When neutral He at an interstitial site in Cu2 La1 O4 (I41/a) (28-atom simulation cell) is calculated with r2SCAN (remark: doubtful: the cells may differ in a second way, such as a distortion that only some of them made, so their differences needn't come from the stated change), the mean density of states in a window of roughly ±0.4 eV centred on EF is 0.157 states/eV per atom, the spin polarization near EF is 55.90 % and the maximum site-projected spin moment is 0.547 μB.